First-principles data

| compound | symmetry | theory | mean electronic relative permittivity | long-wavelength refractive index (mean over directions) | birefringence (extraordinary less ordinary index) |
|---|---|---|---|---|---|
| BeMg2ZnTe4 | P-42m, tetragonal | r2SCAN | 6.102 | 2.470 | -0.028 |